First-principles data

Crystal & Space group & System & Functional & Remark & Result \\
\hline
Sc$_{3}$CuO & Cmcm, no. 63 & (1 3 0)-oriented surface, top layer Cu, then Sc & r2SCAN & - & workfunction 3.29 eV \\
Mg$_{2}$TaN$_{3}$ & C2/m, no. 12 & Cr dopant on a Mg site (Cr$_{Mg}$), 2d site at (0, 0.5, 0.5) & r2SCAN with HSE06 band edges & further charges may be stable & zero-phonon energy for electron capture at a centre of charge +2 1.66 eV; Franck-Condon shift d$_{FC}$ for capture of an electron by a center of charge +2 0.49 eV; average phonon energy for electron capture in charge state +2 69 meV; lower limit on the Huang–Rhys factor for electron capture by a center of charge +2 7.2; classical NMP barrier (e⁻ capture, initial charge state +2) 0.69 eV; emission peak energy for radiative electron capture in charge state +2 1.17 eV \\
ScNbCo$_{2}$Bi$_{2}$ & Pmn2$_{1}$, no. 31 & (1 0 0)-oriented surface, top layer ScNbCo$_{2}$Bi$_{2}$, then ScNbCo$_{2}$Bi$_{2}$, from the bulk band edges & r2SCAN & - & electron affinity (EA) 3.25 eV \\
SrSnV$_{2}$O$_{8}$ & C2/c, no. 15 & Li dopant on a Sr site (Li$_{Sr}$) & r2SCAN with HSE06 band edges & further charges may be stable & number of unpaired spins in charge state 0 1; number of unpaired spins in charge state -1 0.00 \\
La3CuGeS7 & P63 & Cu vacancy & r2SCAN with HSE06 band edges & - & (+1/−1) CTL above the VBM 0.26 eV; (+1/−1) CTL below the CBM 2.45 eV \\
Sr$_{2}$MgAs$_{2}$ & Cmc2$_{1}$, no. 36 & C dopant on an As site (C$_{As}$), at (0, 0.17, 0.73), Wyckoff 4a & r2SCAN+rVV10 with HSE06 band edges & - & zero-phonon energy for electron capture at a centre of charge 0 1.09 eV; Franck-Condon shift d$_{FC}$ for capture of an electron by a center of charge 0 0.39 eV; average phonon energy for electron capture in charge state 0 22 meV; lower limit on the Huang–Rhys factor for electron capture by a center of charge 0 17.6; classical NMP barrier (e⁻ capture, initial charge state 0) 0.31 eV; emission peak energy for radiative electron capture in charge state 0 0.70 eV \\
Cu$_{2}$HgSiTe$_{3}$Se & Cm, no. 8 & Al dopant on a Si site (Al$_{Si}$), at the chemical potential limit most favorable to the defect & r2SCAN+rVV10 with HSE06 band edges & - & defect formation enthalpy with the Fermi energy at midgap 0.38 eV \\
Y$_{2}$Ni$_{2}$Ga & Immm, no. 71 & (0 0 1)-oriented surface, top layer Y, then Ni$_{2}$Ga & r2SCAN & - & surface energy γ 1.22 J/m² \\